First-principles data

derived from perturbation theory for the dielectric response (r2SCAN) gives SbS2 (space group P21/c) a highest principal index of refraction of 3.37 and an average Sb BEC of 3.90 e. derived from perturbation theory for the dielectric response (r2SCAN) gives trigonal WSeS (space group P31m, No. 157) a highest principal index of refraction of 4.10 and an average W BEC of 2.13 e. derived from perturbation theory for the dielectric response (r2SCAN) predicts that rhombohedral PbSnTe2 (space group R-3m, No. 166) has a highest principal index of refraction of 5.78 and an average Sn BEC of 6.57 e. derived from perturbation theory for the dielectric response (r2SCAN) predicts that rhombohedral SnGe7Te8 (space group R3m, No. 160) has a highest principal index of refraction of 6.24 and an average Ge BEC of 4.60 e.